Simulation summary

hydroxylated monoclinic ZrO2(-111) surface (4.5 bridging OH/nm²), surface O atom (bonded to H and 2 Zr, and to Co of the adsorbate; donating an H bond to O; 0.3 Å below the adsorbate-free surface's top heavy atom) beside reacted dicobalt hexacarbonyl tert-butylacetylene (rearranged), at a coverage of 0.75/nm² by r2SCAN on r2SCAN+rVV10 geometries (remark: other products may be lower) -> Bader atomic charge q(O) in the electronic ground state -1.30 e, O Bader charge (core-hole state, incl. hole charge) -0.87 e
amorphous In-Ga-Zn oxide (In:Ga:Zn = 2:1:1), In atom (bonded to 4 O and 1 H; to 6 O without the defect; 1.86 Å from the defect) at an O vacancy holding one H (charge -1; as H on metal; the missing O was bonded to 3 In and 1 Zn; nearest metals Zn at 1.7 Å, In at 1.9 Å, In at 2.0 Å, In at 2.4 Å and Ga at 3.7 Å) by LAK on r2SCAN geometries (remark: such values missed their lab check, which had only other elements; a learned potential made the glass; it may ionize in a larger cell; metals trap two of the electrons, and in HSE06 such forms are almost never as stable as charge +1) -> ¹¹⁵In NQCC (C_Q) 163 MHz
O2 adsorbed on Ge(111), with one Cl on each top Ge atom, coverage 0.80 per nm², intact by rev-vdW-DF2//r2SCAN+rVV10 (remark: not checked against measurements) -> adsorption energy (negative if bound) -0.07 eV
MgZnSe2 (P-4m2), Ti on Zn's site, an ordered alloy by DD-RSH-CAM (remark: less sure for a partly filled d or f shell; this method missed its lab check) -> (+2/+1) CTL above the VBM 0.48 eV, (+2/+1) CTL below the CBM 3.27 eV, (+1/0) CTL above the VBM 1.94 eV, (+1/0) CTL below the CBM 1.81 eV